## 2H-tungsten diselenide, under biaxial strain of -4.5% in the (0001) plane, other dimensions fixed
GFN1-xTB (tight binding) results
elastic strain energy: 53.81 meV per atom
mean in-plane stress σ_∥ (positive = tensile): -11.25 GPa